[r2SCAN+rVV10] YbSrI2F2 (P4mm, tetragonal): atomic volume = 25 Å³ per atom